Relaxed structures from a DFT study of MgCp2 adsorbed on amorphous HfO2 with 6.7 F per nm²

They can include metastable forms and reference structures, such as a clean host or a free molecule. Learned potentials proposed many of the starting structures, and made any amorphous part.

A slab (C10F8H16Hf28MgO55), relaxed in r2SCAN+rVV10 with the first 49 atoms held:
118
Lattice="11.0452 0 0 -0.3012 10.8186 0 0 0 34" pbc="T T F"
H 3.936 6.808 5
O 4.146 7.473 5.655
H 0.503 1.544 6.021
H 2.618 3.776 6.006
O 1.034 0.885 6.479
O 1.971 3.436 6.627
H 6.892 8.544 6.691
O 1.544 9.102 6.869
O 9.528 8.735 7.066
Hf 3.057 7.979 7.209
H 4.377 10.627 7.22
O 2.018 6.307 7.3
O 4.565 9.685 7.311
O 6.901 8.257 7.61
Hf -0.088 9.996 7.559
O 10.165 4.413 7.75
Hf 2.333 1.742 7.914
O 4.261 1.958 7.916
Hf 1.026 4.792 7.981
H 6.879 6.044 7.958
O 9.872 0.572 8.287
O 6.962 5.309 8.578
O 7.571 2.533 8.751
Hf 8.725 8.243 8.782
O 1.72 0.124 8.932
Hf 5.617 9.168 9.042
O 1.548 3.061 9.13
Hf 8.717 4.309 9.109
O 3.958 7.954 9.117
Hf 5.618 2.347 9.356
O 9.403 6.454 9.389
O 10.53 9.066 9.431
O 5.564 0.263 9.567
Hf 8.797 1.012 9.78
O 7.66 9.826 9.836
O 0.983 5.385 9.872
O 5.046 4.194 9.951
O 6.887 7.56 9.973
O 9.74 2.813 10.215
Hf 6.206 5.764 10.69
O 1.466 8.172 10.661
Hf 0.733 10.249 10.7
Hf -0.152 6.857 10.828
Hf 0.517 3.438 10.92
O 7.726 4.499 10.956
O 4.279 2.079 11.061
O 6.846 1.814 11.203
Hf 3.387 7.977 11.179
O 5.192 9.052 11.168
O 9.968 0.177 11.246
O 0.993 1.501 11.322
O 4.189 6.149 11.368
O 10.286 5.054 11.605
O 2.808 10.215 11.604
Hf 5.129 0.298 11.684
Hf 7.377 8.715 11.735
Hf 4.04 3.954 11.815
O 9.411 8.12 11.786
O 2.056 4.129 12.173
O 6.857 6.84 12.392
O 6.658 10.436 12.533
Hf 7.396 3.169 12.61
O 5.779 4.367 12.665
O 0.447 9.895 12.704
O 0.395 6.872 12.928
Hf 10.758 1.086 12.958
O -0.035 3.172 13.193
O 2.957 8.106 13.228
O 8.838 1.808 13.294
O 3.776 2.793 13.59
Hf 10.28 5.142 13.587
O 4.442 0.121 13.684
Hf 10.139 8.602 13.725
O 8.296 4.75 13.757
Hf 2.206 10.126 13.762
O 7.92 8.681 13.873
O 1.546 1.223 13.964
O 6.476 1.837 14.142
Hf 1.887 3.343 14.096
Hf 7.917 0.186 14.171
Hf 7.504 6.628 14.246
O 9.609 10.515 14.275
O 3.291 5.256 14.396
Hf 1.89 6.88 14.403
O 9.493 6.83 14.618
F 5.493 7.223 14.736
O 0.826 5.044 14.831
O 0.95 8.648 14.86
Hf 4.69 1.683 14.976
H 10.432 2.194 15.619
F 3.003 0.153 15.718
F 5.175 3.692 15.679
Hf 4.623 5.637 15.774
F 2.743 2.713 15.932
F 6.77 5.669 15.937
F 3.164 7.181 16.04
F 7.09 10.637 15.976
C 10.797 1.906 16.597
H 10.29 10.5 16.591
H 6.283 1.64 17.005
C 10.855 0.584 17.116
Mg 2.041 1.27 17.146
H 5.335 9.847 17.152
C 5.31 1.242 17.293
H 0.191 3.878 17.54
C 0.128 2.802 17.626
F 4.189 5.372 17.603
C 4.791 10.669 17.588
C 4.41 1.987 18.126
H 4.381 3.063 18.224
C 0.216 0.675 18.469
C 3.756 10.567 18.494
C 3.635 1.072 18.844
C 0.416 2.044 18.777
H 3.339 9.65 18.885
H 0.029 10.662 19.15
H 2.935 1.326 19.628
H 0.732 2.443 19.73

A slab (C10F8H16Hf28MgO55), relaxed in r2SCAN+rVV10 with the first 49 atoms held:
118
Lattice="11.0452 0 0 -0.3012 10.8186 0 0 0 34" pbc="T T F"
H 3.936 6.808 5
O 4.146 7.473 5.655
H 0.503 1.544 6.021
H 2.618 3.776 6.006
O 1.034 0.885 6.479
O 1.971 3.436 6.627
H 6.892 8.544 6.691
O 1.544 9.102 6.869
O 9.528 8.735 7.066
Hf 3.057 7.979 7.209
H 4.377 10.627 7.22
O 2.018 6.307 7.3
O 4.565 9.685 7.311
O 6.901 8.257 7.61
Hf -0.088 9.996 7.559
O 10.165 4.413 7.75
Hf 2.333 1.742 7.914
O 4.261 1.958 7.916
Hf 1.026 4.792 7.981
H 6.879 6.044 7.958
O 9.872 0.572 8.287
O 6.962 5.309 8.578
O 7.571 2.533 8.751
Hf 8.725 8.243 8.782
O 1.72 0.124 8.932
Hf 5.617 9.168 9.042
O 1.548 3.061 9.13
Hf 8.717 4.309 9.109
O 3.958 7.954 9.117
Hf 5.618 2.347 9.356
O 9.403 6.454 9.389
O 10.53 9.066 9.431
O 5.564 0.263 9.567
Hf 8.797 1.012 9.78
O 7.66 9.826 9.836
O 0.983 5.385 9.872
O 5.046 4.194 9.951
O 6.887 7.56 9.973
O 9.74 2.813 10.215
Hf 6.206 5.764 10.69
O 1.466 8.172 10.661
Hf 0.733 10.249 10.7
Hf -0.152 6.857 10.828
Hf 0.517 3.438 10.92
O 7.726 4.499 10.956
O 4.279 2.079 11.061
O 6.846 1.814 11.203
Hf 3.387 7.977 11.179
O 5.192 9.052 11.168
O 9.968 0.177 11.247
O 0.994 1.5 11.321
O 4.19 6.149 11.368
O 10.285 5.055 11.603
O 2.809 10.213 11.603
Hf 5.129 0.297 11.684
Hf 7.376 8.716 11.737
Hf 4.039 3.954 11.815
O 9.41 8.12 11.789
O 2.056 4.13 12.172
O 6.855 6.842 12.394
O 6.654 10.435 12.537
Hf 7.395 3.17 12.61
O 5.779 4.367 12.666
O 0.446 9.893 12.704
O 0.395 6.872 12.928
Hf 10.76 1.087 12.958
O -0.036 3.174 13.186
O 2.958 8.104 13.229
O 8.839 1.808 13.294
O 3.776 2.791 13.585
Hf 10.279 5.143 13.585
O 4.439 0.116 13.686
Hf 10.139 8.602 13.728
O 8.295 4.749 13.756
Hf 2.204 10.118 13.76
O 7.918 8.682 13.879
O 1.544 1.226 13.963
O 6.474 1.835 14.144
Hf 1.887 3.341 14.093
Hf 7.923 0.191 14.174
Hf 7.501 6.627 14.248
O 9.614 10.517 14.277
O 3.294 5.25 14.397
Hf 1.892 6.876 14.404
O 9.491 6.829 14.618
F 5.491 7.217 14.747
O 0.827 5.044 14.827
O 0.949 8.642 14.86
Hf 4.688 1.677 14.973
H 10.393 2.285 15.586
F 2.968 0.134 15.71
F 5.176 3.676 15.694
Hf 4.622 5.623 15.782
F 2.761 2.705 15.921
F 6.768 5.657 15.936
F 3.161 7.169 16.045
F 7.169 10.684 16.006
C 10.781 2.028 16.564
H 10.127 10.643 16.683
H 6.238 1.624 17.04
H 5.404 9.801 17.046
C 10.774 0.732 17.15
Mg 2.007 1.273 17.104
C 5.276 1.171 17.283
H 0.324 4.012 17.39
C 0.196 2.949 17.535
C 4.816 10.576 17.509
F 4.174 5.346 17.605
C 4.33 1.833 18.138
H 4.261 2.901 18.294
C 3.776 10.384 18.393
C 0.181 0.866 18.484
C 0.479 2.233 18.714
H 3.392 9.43 18.727
C 3.588 0.847 18.798
H 0.262 0.064 19.204
H 2.865 1.028 19.581
H 0.853 2.657 19.634

A slab (C10F8H16Hf28MgO55), relaxed in r2SCAN+rVV10 with the first 49 atoms held:
118
Lattice="11.0452 0 0 -0.3012 10.8186 0 0 0 34" pbc="T T F"
H 3.936 6.808 5
O 4.146 7.473 5.655
H 0.503 1.544 6.021
H 2.618 3.776 6.006
O 1.034 0.885 6.479
O 1.971 3.436 6.627
H 6.892 8.544 6.691
O 1.544 9.102 6.869
O 9.528 8.735 7.066
Hf 3.057 7.979 7.209
H 4.377 10.627 7.22
O 2.018 6.307 7.3
O 4.565 9.685 7.311
O 6.901 8.257 7.61
Hf -0.088 9.996 7.559
O 10.165 4.413 7.75
Hf 2.333 1.742 7.914
O 4.261 1.958 7.916
Hf 1.026 4.792 7.981
H 6.879 6.044 7.958
O 9.872 0.572 8.287
O 6.962 5.309 8.578
O 7.571 2.533 8.751
Hf 8.725 8.243 8.782
O 1.72 0.124 8.932
Hf 5.617 9.168 9.042
O 1.548 3.061 9.13
Hf 8.717 4.309 9.109
O 3.958 7.954 9.117
Hf 5.618 2.347 9.356
O 9.403 6.454 9.389
O 10.53 9.066 9.431
O 5.564 0.263 9.567
Hf 8.797 1.012 9.78
O 7.66 9.826 9.836
O 0.983 5.385 9.872
O 5.046 4.194 9.951
O 6.887 7.56 9.973
O 9.74 2.813 10.215
Hf 6.206 5.764 10.69
O 1.466 8.172 10.661
Hf 0.733 10.249 10.7
Hf -0.152 6.857 10.828
Hf 0.517 3.438 10.92
O 7.726 4.499 10.956
O 4.279 2.079 11.061
O 6.846 1.814 11.203
Hf 3.387 7.977 11.179
O 5.192 9.052 11.168
O 10.012 0.188 11.21
O 1.029 1.51 11.368
O 4.177 6.153 11.352
O 10.289 5.037 11.614
O 2.81 10.209 11.621
Hf 5.166 0.324 11.714
Hf 4.017 3.977 11.787
O 9.403 8.129 11.788
Hf 7.369 8.726 11.764
O 2.029 4.16 12.202
O 6.898 6.831 12.366
Hf 7.403 3.183 12.59
O 5.772 4.38 12.605
O 6.652 10.454 12.615
O 0.409 9.873 12.676
O 0.373 6.863 12.928
Hf 10.762 1.068 12.967
O 8.829 1.768 13.199
O 2.963 8.079 13.213
O -0.03 3.134 13.263
O 3.77 2.836 13.526
Hf 10.273 5.118 13.599
Hf 10.114 8.568 13.734
Hf 2.18 10.077 13.657
O 4.316 0.198 13.804
O 8.285 4.717 13.79
O 7.91 8.636 13.905
O 1.551 1.134 14.084
O 6.477 1.921 14.081
Hf 1.909 3.33 14.145
Hf 7.467 6.597 14.246
Hf 7.924 0.254 14.286
O 9.584 10.494 14.259
Hf 1.887 6.838 14.387
O 3.301 5.276 14.514
F 5.412 7.064 14.511
O 9.484 6.797 14.623
O 0.821 5.027 14.834
O 0.97 8.66 14.826
Hf 4.72 1.855 14.96
H 9.191 2.182 15.585
F 6.316 10.332 15.639
F 5.228 3.79 15.727
F 2.86 2.675 15.864
Hf 4.561 5.738 15.969
F 6.732 5.803 16.024
F 2.967 7.172 16.107
H 5.191 8.122 16.209
C 8.7 1.589 16.351
F 4.69 0.833 16.724
H 9.867 10.766 16.763
H 7.022 2.946 16.903
C 9.283 0.492 17.057
C 7.61 2.066 17.121
C 5.216 8.148 17.291
Mg 5.771 10.435 17.506
F 3.948 5.173 17.667
H 7.377 7.758 17.747
H 3.178 8.937 17.778
C 6.417 8.142 18.062
C 4.202 8.776 18.077
C 8.541 0.278 18.212
C 7.495 1.254 18.262
H 8.446 10.351 18.964
H 6.845 1.45 19.11
C 6.134 8.722 19.304
C 4.772 9.129 19.31
H 6.824 8.826 20.128
H 4.249 9.571 20.146

A slab (C10F8H16Hf28MgO55), relaxed in r2SCAN+rVV10 with the first 49 atoms held:
118
Lattice="11.0452 0 0 -0.3012 10.8186 0 0 0 34" pbc="T T F"
H 3.936 6.808 5
O 4.146 7.473 5.655
H 0.503 1.544 6.021
H 2.618 3.776 6.006
O 1.034 0.885 6.479
O 1.971 3.436 6.627
H 6.892 8.544 6.691
O 1.544 9.102 6.869
O 9.528 8.735 7.066
Hf 3.057 7.979 7.209
H 4.377 10.627 7.22
O 2.018 6.307 7.3
O 4.565 9.685 7.311
O 6.901 8.257 7.61
Hf -0.088 9.996 7.559
O 10.165 4.413 7.75
Hf 2.333 1.742 7.914
O 4.261 1.958 7.916
Hf 1.026 4.792 7.981
H 6.879 6.044 7.958
O 9.872 0.572 8.287
O 6.962 5.309 8.578
O 7.571 2.533 8.751
Hf 8.725 8.243 8.782
O 1.72 0.124 8.932
Hf 5.617 9.168 9.042
O 1.548 3.061 9.13
Hf 8.717 4.309 9.109
O 3.958 7.954 9.117
Hf 5.618 2.347 9.356
O 9.403 6.454 9.389
O 10.53 9.066 9.431
O 5.564 0.263 9.567
Hf 8.797 1.012 9.78
O 7.66 9.826 9.836
O 0.983 5.385 9.872
O 5.046 4.194 9.951
O 6.887 7.56 9.973
O 9.74 2.813 10.215
Hf 6.206 5.764 10.69
O 1.466 8.172 10.661
Hf 0.733 10.249 10.7
Hf -0.152 6.857 10.828
Hf 0.517 3.438 10.92
O 7.726 4.499 10.956
O 4.279 2.079 11.061
O 6.846 1.814 11.203
Hf 3.387 7.977 11.179
O 5.192 9.052 11.168
O 9.963 0.18 11.253
O 0.99 1.504 11.348
O 4.19 6.149 11.367
O 10.291 5.055 11.614
O 2.795 10.215 11.585
Hf 5.145 0.303 11.665
Hf 7.388 8.706 11.731
Hf 4.039 3.954 11.822
O 9.419 8.124 11.793
O 2.048 4.109 12.169
O 6.872 6.829 12.391
O 6.69 10.438 12.508
Hf 7.393 3.158 12.624
O 5.779 4.358 12.671
O 0.439 9.911 12.722
O 0.4 6.878 12.924
Hf 10.739 1.076 12.978
O -0.057 3.166 13.216
O 2.97 8.131 13.231
O 8.824 1.794 13.311
O 4.473 0.137 13.605
O 3.758 2.767 13.586
Hf 10.289 5.143 13.592
Hf 10.141 8.617 13.743
O 8.3 4.745 13.77
Hf 2.239 10.14 13.759
O 7.916 8.67 13.874
O 1.513 1.228 14.033
Hf 1.877 3.304 14.078
Hf 7.877 0.162 14.177
O 6.47 1.819 14.154
O 3.355 5.309 14.266
Hf 7.504 6.623 14.25
O 9.587 10.518 14.329
Hf 1.886 6.902 14.38
O 9.499 6.828 14.621
F 5.469 7.197 14.684
O 0.877 5.051 14.799
O 0.952 8.637 14.865
Hf 4.664 1.648 14.986
F 3.224 0.048 15.615
F 5.194 3.704 15.568
Hf 4.585 5.603 15.691
F 2.789 2.843 15.939
F 6.83 10.514 15.896
F 6.73 5.704 15.962
F 3.166 7.122 16.063
H 10.832 3.059 16.503
H 5.341 0.19 16.974
H 7.226 2.105 17.212
C 5.175 1.206 17.328
F 3.719 4.978 17.372
C 0.23 3.256 17.472
H 0.41 5.479 17.51
C 6.255 2.081 17.687
Mg 2.611 3.373 17.844
C 0.552 4.528 18.003
H 0.421 1.209 18.33
C 4.106 1.48 18.253
H 3.216 0.872 18.362
C 0.555 2.276 18.439
C 5.834 2.919 18.698
C 4.514 2.534 19.076
H 6.405 3.721 19.142
C 1.07 4.334 19.308
C 1.068 2.942 19.576
H 3.965 2.927 19.927
H 1.385 5.114 19.986
H 1.39 2.471 20.494

A slab (C10F8H16Hf28MgO55), relaxed in r2SCAN+rVV10 with the first 49 atoms held:
118
Lattice="11.0452 0 0 -0.3012 10.8186 0 0 0 34" pbc="T T F"
H 3.936 6.808 5
O 4.146 7.473 5.655
H 0.503 1.544 6.021
H 2.618 3.776 6.006
O 1.034 0.885 6.479
O 1.971 3.436 6.627
H 6.892 8.544 6.691
O 1.544 9.102 6.869
O 9.528 8.735 7.066
Hf 3.057 7.979 7.209
H 4.377 10.627 7.22
O 2.018 6.307 7.3
O 4.565 9.685 7.311
O 6.901 8.257 7.61
Hf -0.088 9.996 7.559
O 10.165 4.413 7.75
Hf 2.333 1.742 7.914
O 4.261 1.958 7.916
Hf 1.026 4.792 7.981
H 6.879 6.044 7.958
O 9.872 0.572 8.287
O 6.962 5.309 8.578
O 7.571 2.533 8.751
Hf 8.725 8.243 8.782
O 1.72 0.124 8.932
Hf 5.617 9.168 9.042
O 1.548 3.061 9.13
Hf 8.717 4.309 9.109
O 3.958 7.954 9.117
Hf 5.618 2.347 9.356
O 9.403 6.454 9.389
O 10.53 9.066 9.431
O 5.564 0.263 9.567
Hf 8.797 1.012 9.78
O 7.66 9.826 9.836
O 0.983 5.385 9.872
O 5.046 4.194 9.951
O 6.887 7.56 9.973
O 9.74 2.813 10.215
Hf 6.206 5.764 10.69
O 1.466 8.172 10.661
Hf 0.733 10.249 10.7
Hf -0.152 6.857 10.828
Hf 0.517 3.438 10.92
O 7.726 4.499 10.956
O 4.279 2.079 11.061
O 6.846 1.814 11.203
Hf 3.387 7.977 11.179
O 5.192 9.052 11.168
O 9.962 0.183 11.247
O 0.984 1.498 11.351
O 4.181 6.146 11.36
O 10.291 5.044 11.605
O 2.768 10.181 11.579
Hf 5.183 0.324 11.654
Hf 4.037 3.96 11.811
O 9.397 8.115 11.824
Hf 7.379 8.716 11.769
O 2.051 4.108 12.186
O 6.856 6.837 12.39
Hf 7.388 3.189 12.601
O 6.696 10.455 12.594
O 5.774 4.411 12.656
O 0.412 9.879 12.727
O 0.404 6.846 12.934
Hf 10.727 1.057 12.983
O -0.042 3.142 13.231
O 2.971 8.081 13.242
O 8.791 1.785 13.292
O 4.409 0.149 13.531
O 3.799 2.747 13.544
Hf 10.301 5.123 13.588
Hf 2.216 10.102 13.737
O 8.319 4.717 13.759
Hf 10.109 8.596 13.767
O 7.861 8.615 13.949
O 1.533 1.174 14.017
O 6.414 1.955 14.016
Hf 1.915 3.293 14.112
Hf 7.487 6.584 14.244
Hf 7.797 0.311 14.264
O 9.492 10.495 14.268
O 3.305 5.159 14.401
Hf 1.901 6.851 14.407
O 9.488 6.794 14.631
F 5.473 7.1 14.786
Hf 4.618 1.593 14.918
O 0.841 5.006 14.852
O 0.942 8.597 14.876
F 3.316 0.002 15.64
F 6.196 0.164 15.664
F 5.193 3.496 15.845
Hf 4.63 5.484 15.793
F 2.842 2.617 15.874
F 6.776 5.528 15.922
H 10.315 2.989 16.027
F 3.167 7.043 16.069
C 10.011 2.021 16.401
H 7.785 2.204 16.42
C 8.665 1.586 16.563
H 0.904 1 16.802
C 10.869 0.992 16.85
C 8.705 0.273 17.134
C 9.763 10.736 17.304
H 7.544 10.503 17.422
F 4.252 5.3 17.647
H 10.132 9.788 17.669
Mg 9.664 1.765 18.694
H 10.207 4.631 19.486
H 7.668 3.777 19.741
C 9.892 3.697 19.929
C 8.553 3.246 20.061
C 10.745 2.714 20.491
H 0.777 2.771 20.556
C 8.579 1.982 20.707
H 7.717 1.387 20.971
C 9.934 1.653 20.973
H 10.284 0.764 21.476

A slab (C10F8H16Hf28MgO55), relaxed in r2SCAN+rVV10 with the first 49 atoms held:
118
Lattice="11.0452 0 0 -0.3012 10.8186 0 0 0 34" pbc="T T F"
H 3.936 6.808 5
O 4.146 7.473 5.655
H 0.503 1.544 6.021
H 2.618 3.776 6.006
O 1.034 0.885 6.479
O 1.971 3.436 6.627
H 6.892 8.544 6.691
O 1.544 9.102 6.869
O 9.528 8.735 7.066
Hf 3.057 7.979 7.209
H 4.377 10.627 7.22
O 2.018 6.307 7.3
O 4.565 9.685 7.311
O 6.901 8.257 7.61
Hf -0.088 9.996 7.559
O 10.165 4.413 7.75
Hf 2.333 1.742 7.914
O 4.261 1.958 7.916
Hf 1.026 4.792 7.981
H 6.879 6.044 7.958
O 9.872 0.572 8.287
O 6.962 5.309 8.578
O 7.571 2.533 8.751
Hf 8.725 8.243 8.782
O 1.72 0.124 8.932
Hf 5.617 9.168 9.042
O 1.548 3.061 9.13
Hf 8.717 4.309 9.109
O 3.958 7.954 9.117
Hf 5.618 2.347 9.356
O 9.403 6.454 9.389
O 10.53 9.066 9.431
O 5.564 0.263 9.567
Hf 8.797 1.012 9.78
O 7.66 9.826 9.836
O 0.983 5.385 9.872
O 5.046 4.194 9.951
O 6.887 7.56 9.973
O 9.74 2.813 10.215
Hf 6.206 5.764 10.69
O 1.466 8.172 10.661
Hf 0.733 10.249 10.7
Hf -0.152 6.857 10.828
Hf 0.517 3.438 10.92
O 7.726 4.499 10.956
O 4.279 2.079 11.061
O 6.846 1.814 11.203
Hf 3.387 7.977 11.179
O 5.192 9.052 11.168
O 9.983 0.2 11.248
O 1.022 1.505 11.363
O 4.185 6.15 11.351
O 10.294 5.035 11.612
O 2.799 10.205 11.603
Hf 5.138 0.317 11.692
Hf 7.372 8.706 11.749
Hf 4.014 3.975 11.783
O 9.407 8.127 11.783
O 2.033 4.157 12.198
O 6.902 6.837 12.399
Hf 7.399 3.206 12.601
O 5.768 4.361 12.611
O 6.627 10.453 12.557
O 0.407 9.875 12.674
O 0.382 6.871 12.93
Hf 10.794 1.079 12.994
O 2.961 8.068 13.201
O 8.845 1.782 13.264
O -0.01 3.143 13.274
O 3.776 2.82 13.52
Hf 10.264 5.144 13.598
Hf 10.121 8.586 13.732
Hf 2.18 10.061 13.656
O 4.34 0.146 13.767
O 8.29 4.743 13.767
O 7.9 8.736 13.865
Hf 7.934 0.222 14.15
O 1.578 1.114 14.064
O 6.483 1.883 14.111
Hf 1.925 3.365 14.159
Hf 7.439 6.641 14.324
O 9.613 10.523 14.322
Hf 1.91 6.837 14.408
O 3.273 5.209 14.524
F 5.358 6.972 14.507
O 9.473 6.836 14.604
O 0.807 5.05 14.848
O 0.98 8.659 14.823
Hf 4.697 1.808 14.947
F 6.667 5.414 15.774
F 2.824 2.557 15.853
F 5.138 3.59 15.928
Hf 4.575 5.618 15.993
F 3.096 7.232 16.039
H 5.518 8.88 15.986
F 7.443 0.141 16.083
H 8.208 8.652 16.373
F 4.868 0.513 16.519
C 7.429 8.074 16.848
C 6.029 8.318 16.765
F 3.626 5.056 17.542
C 5.388 7.413 17.666
Mg 6.013 10.559 17.665
C 7.642 7.101 17.851
H 4.356 7.472 17.986
H 8.608 6.737 18.171
C 6.407 6.701 18.35
H 7.474 2.372 18.728
C 7.082 1.434 19.095
H 6.238 5.985 19.142
H 8.898 0.138 19.211
C 7.833 0.256 19.35
H 4.91 1.871 19.343
C 5.731 1.173 19.427
C 6.643 10.086 19.836
C 5.34 10.649 19.875
H 6.909 9.079 20.122
H 4.445 10.154 20.224

A slab (C10F8H16Hf28MgO55), relaxed in r2SCAN+rVV10 with the first 49 atoms held:
118
Lattice="11.0452 0 0 -0.3012 10.8186 0 0 0 34" pbc="T T F"
H 3.936 6.808 5
O 4.146 7.473 5.655
H 0.503 1.544 6.021
H 2.618 3.776 6.006
O 1.034 0.885 6.479
O 1.971 3.436 6.627
H 6.892 8.544 6.691
O 1.544 9.102 6.869
O 9.528 8.735 7.066
Hf 3.057 7.979 7.209
H 4.377 10.627 7.22
O 2.018 6.307 7.3
O 4.565 9.685 7.311
O 6.901 8.257 7.61
Hf -0.088 9.996 7.559
O 10.165 4.413 7.75
Hf 2.333 1.742 7.914
O 4.261 1.958 7.916
Hf 1.026 4.792 7.981
H 6.879 6.044 7.958
O 9.872 0.572 8.287
O 6.962 5.309 8.578
O 7.571 2.533 8.751
Hf 8.725 8.243 8.782
O 1.72 0.124 8.932
Hf 5.617 9.168 9.042
O 1.548 3.061 9.13
Hf 8.717 4.309 9.109
O 3.958 7.954 9.117
Hf 5.618 2.347 9.356
O 9.403 6.454 9.389
O 10.53 9.066 9.431
O 5.564 0.263 9.567
Hf 8.797 1.012 9.78
O 7.66 9.826 9.836
O 0.983 5.385 9.872
O 5.046 4.194 9.951
O 6.887 7.56 9.973
O 9.74 2.813 10.215
Hf 6.206 5.764 10.69
O 1.466 8.172 10.661
Hf 0.733 10.249 10.7
Hf -0.152 6.857 10.828
Hf 0.517 3.438 10.92
O 7.726 4.499 10.956
O 4.279 2.079 11.061
O 6.846 1.814 11.203
Hf 3.387 7.977 11.179
O 5.192 9.052 11.168
O 9.963 0.18 11.253
O 0.99 1.505 11.348
O 4.19 6.149 11.367
O 10.29 5.055 11.614
O 2.795 10.214 11.585
Hf 5.146 0.303 11.665
Hf 7.388 8.705 11.732
Hf 4.039 3.954 11.822
O 9.418 8.124 11.793
O 2.048 4.11 12.17
O 6.871 6.829 12.392
O 6.69 10.438 12.509
Hf 7.393 3.158 12.624
O 5.779 4.358 12.67
O 0.439 9.91 12.722
O 0.4 6.879 12.924
Hf 10.739 1.075 12.978
O -0.056 3.166 13.216
O 2.97 8.131 13.231
O 8.824 1.794 13.31
O 4.473 0.137 13.604
O 3.759 2.767 13.583
Hf 10.289 5.143 13.593
Hf 10.14 8.616 13.743
O 8.299 4.745 13.771
Hf 2.239 10.139 13.759
O 7.916 8.669 13.875
O 1.514 1.227 14.033
Hf 1.877 3.304 14.077
Hf 7.878 0.163 14.178
O 6.47 1.818 14.155
O 3.355 5.307 14.268
Hf 7.502 6.622 14.251
O 9.588 10.518 14.329
Hf 1.886 6.902 14.381
O 9.498 6.828 14.621
F 5.465 7.192 14.685
O 0.877 5.052 14.799
O 0.952 8.637 14.865
Hf 4.662 1.648 14.985
F 3.225 0.045 15.615
F 5.197 3.704 15.567
Hf 4.581 5.6 15.696
F 2.801 2.83 15.932
F 6.845 10.514 15.901
F 6.728 5.705 15.966
F 3.164 7.12 16.067
H 10.834 3.07 16.429
H 5.359 0.191 16.966
H 7.223 2.126 17.218
C 5.182 1.203 17.325
C 0.22 3.218 17.412
F 3.697 4.964 17.367
H 0.387 5.437 17.566
C 6.251 2.089 17.69
Mg 2.603 3.344 17.833
C 0.527 4.463 18.011
H 0.415 1.13 18.162
C 4.107 1.461 18.248
C 0.537 2.19 18.33
H 3.223 0.844 18.351
C 5.818 2.918 18.703
C 4.5 2.518 19.076
H 6.379 3.725 19.153
C 1.028 4.204 19.312
C 1.03 2.799 19.507
H 3.945 2.9 19.927
H 1.325 4.949 20.036
H 1.344 2.284 20.403
